Calculated properties

We ran PBEsol ΔSCF on HSE06 geometries on an Al atom (bonded to 2 O at 1.77 to 1.79 Å, 1 C at 1.97 Å and 1 Al at 2.59 Å; 2.0 Å from the defect's centre; 1.1 Å into the amorphous Al2O3 from the interface at the C face (000-1) of 4H-SiC) at an O vacancy (charge -1; spin moment 1 μB; 1.8 Å into the amorphous Al2O3 from the interface at the C face (000-1) of 4H-SiC) in a stack of Al2O3 on 4H-SiC(0001) (remark: atoms' shifts narrowly missed their lab check; one small model of the interface; the frozen core made Al's shifts 12% off in test molecules) and found that its Al 2p binding-energy shift excluding final-state screening, vs. the same atom with no defect is -0.77 eV and its final-state relaxation contribution to the Al 2p BE shift vs. the same atom with no defect is -0.59 eV.